Simulation summary

When rhombohedral ZnIn2SnO6 [R3, rhombohedral] is calculated with DD-r2SCANH with spin-orbit coupling, the excess of the smallest direct bandgap over the fundamental bandgap at the DD-r2SCANH level is 0.03 eV. We ran DFT (r2SCAN) on tetragonal Ni6Zn2C [P4/mmm, tetragonal] and found that its second-largest principal plasma energy ħω_p as a fraction of the largest is 1, its flat-surface absorptance averaged over the solar spectrum is 36 %, its daylight transmittance at a film thickness of 10 nm is 29 %, its plasmonic quality factor −ε1/ε2 at 633 nm is 0.39, its optical reflectance for 633 nm light is 61 % and its absolute reflectance anisotropy between polarizations at 633 nm is 15 points. When a (131) slab of monoclinic Y6RuSe5 [C2/m, monoclinic] is calculated with DFT (r2SCAN), the specific surface energy is 0.69 J m-2. When a (001) slab of tetragonal RaY2O2 [I4/mmm, tetragonal] is calculated with r2SCAN+rVV10, the workfunction is 2.23 eV.